{"formula": "Zn5MgS6", "sg": "Cm", "case": "+1% uniaxial strain along [001]", "xc": "GGA-PBE", "longest distance from S to its first shell of neighbours [Å]": 2.454, "mean transverse strain [%]": -0.324}
{"formula": "GeTi2O6", "sg": "C2", "case": "on the lattice of HfTi2O6", "xc": "GGA-PBEsol", "remark": "without LO-TO splitting", "highest zone-center phonon [cm-1]": 877}
{"formula": "NiHgCl4", "case": "sheet", "xc": "r²SCAN+rVV10", "magnetic moment [μB/atom]": 0.33}
{"formula": "Co6TaW", "sg": "P-6m2", "xc": "EAM (force field)", "elastic constant C11 [GPa]": 127.8, "elastic constant C12 [GPa]": 388.1, "elastic constant C13 [GPa]": 144.1, "elastic constant C33 [GPa]": 355.0, "elastic constant C44 [GPa]": 47.17}
{"formula": "TiAsCl", "sg": "P3m1", "case": "+1% biaxial strain in the (0001) plane, other dimensions held", "xc": "PBE+D3(BJ)", "lowest optical phonon at the zone centre (negative if imaginary) [cm⁻¹]": 137.8}
{"formula": "LaSrRbTeO6", "sg": "F-43m", "xc": "GGA-PBE", "lattice constant a [Å]": 8.623, "density [g/cm³]": 5.549, "mean distance to the nearest neighbour [Å]": 2.217, "shortest distance from Sr to its first shell of neighbours [Å]": 3.055, "longest distance from Sr to its first shell of neighbours [Å]": 3.055}
{"formula": "CuAu-ordered InGaP2", "sg": "P-4m2", "xc": "revTPSS", "volume [Å³/atom]": 23.0}
{"formula": "ZnS", "sg": "P3m1", "case": "-3% biaxial strain in the (0001) plane, other dimensions held", "xc": "GGA-PBEsol", "energy relative to the unstrained cell [meV/atom]": 22.78, "mean in-plane stress, positive in tension [GPa]": -6.445}
{"formula": "GaAlN2", "sg": "P3m1", "case": "+1.5% biaxial strain in the (0001) plane", "xc": "HSE06@PBE", "calculated band gap [eV]": 3.80}
{"formula": "Nb2CN", "sg": "R-3m", "case": "+1% biaxial strain in the (10-10) plane, other dimensions held", "xc": "GGA-PBEsol", "mean distance to the nearest neighbour [Å]": 2.194, "shortest distance from C to its first shell of neighbours [Å]": 2.168, "longest distance from C to its first shell of neighbours [Å]": 2.175}
{"formula": "NbBSi2", "sg": "R3m", "xc": "PET-OMat-S (machine-learned potential)", "remark": "doubtful: it relaxed to a cell whose proportions differ from the given one's by over 8%", "lowest optical phonon at the zone centre (negative if imaginary) [cm⁻¹]": 154.9}
{"formula": "Cu3Co5", "sg": "P-6m2", "case": "-1.2% biaxial strain in the (0001) plane", "xc": "AM05", "density of states within about 0.2 eV of the Fermi level [states/eV per atom]": 0.849, "spin polarisation near the Fermi level [%]": -61.54, "largest spin moment on one atom [μB]": 1.639}
{"formula": "NaCl-type HoAs", "case": "+3% biaxial strain in the (110) plane", "xc": "GGA-PBEsol", "remark": "not the ground state", "density [g/cm³]": 8.132, "mean distance to the nearest neighbour [Å]": 2.883, "shortest distance from Ho to its first shell of neighbours [Å]": 2.883, "longest distance from Ho to its first shell of neighbours [Å]": 2.949}
{"formula": "ZnHgBa2O4", "sg": "P4/mmm", "xc": "PBE+D3", "shear modulus (Hill average) [GPa]": 16.24, "Young's modulus (Hill average) [GPa]": 44.12, "elastic constant C11 [GPa]": 112.2, "elastic constant C12 [GPa]": 50.77, "elastic constant C13 [GPa]": 19.33, "elastic constant C33 [GPa]": 79.70}
{"formula": "HfCuLi2NaSe4", "sg": "P-42m", "xc": "GGA-PBE", "remark": "doubtful", "electron effective mass [m_e]": 0.89}
{"formula": "Ge3Si3N8", "sg": "Imm2", "xc": "GGA-PBE", "lattice constant a [Å]": 5.681, "lattice constant b [Å]": 5.705, "lattice constant c [Å]": 8.054, "density [g/cm³]": 5.270, "mean distance to the nearest neighbour [Å]": 1.870, "shortest distance from Ge to its first shell of neighbours [Å]": 1.870}
{"formula": "Sc2AgNaTe2Se2", "sg": "P4/mmm", "case": "+3.6% shear strain between [110] and [001]", "xc": "GGA-PBE", "density of states within about 0.2 eV of the Fermi level [states/eV per atom]": 0.264, "energy relative to the unstrained cell [meV/atom]": 1.892, "shear stress [GPa]": 0.695}
{"formula": "NbTaC2", "sg": "R-3m", "xc": "optB88-vdW", "density of states within about 0.2 eV of the Fermi level [states/eV per atom]": 0.354, "mean Fermi velocity [10⁵ m/s]": 6.974}
{"formula": "GeSi4C5", "sg": "I-4", "xc": "HSE06@PBE", "calculated smallest direct gap [eV]": 3.002}
{"formula": "Li5PS4Cl2", "sg": "Amm2", "xc": "TPSS", "calculated smallest direct gap [eV]": 2.946}
{"formula": "Sn3Ge3Si2", "sg": "Pmm2", "xc": "GGA-PBEsol", "formation energy [eV/atom]": 0.10}
{"formula": "SnMg2GeO6", "sg": "R3", "case": "-1% biaxial strain in the (11-20) plane", "xc": "GGA-PBE", "electron effective mass [m_e]": 0.32}
{"formula": "SiC", "sg": "P-6m2", "case": "started as P-6m2", "xc": "GGA-PBE", "remark": "doubtful: it includes the strain energy of another functional's geometry", "formation energy [eV/atom]": 0.23, "lab value": "SiC (phase not stated): formation enthalpy = -65.3 kJ/mol (298 K, marked uncertain)"}
{"formula": "Li4OI2", "case": "sheet, +2.25% biaxial strain in its plane", "xc": "HSE", "ionization potential [eV]": 6.66}